Calculated properties

formula & space group & theory & remark & energy of mixing from Al2GaP3 and Al2GaN3 in the Immm structure [meV/atom] \\
\hline
Ga2Al4PN5 & C2 & DFT-HSE06 & doubtful: it includes the strain energy of another functional's geometry & 243.6 \\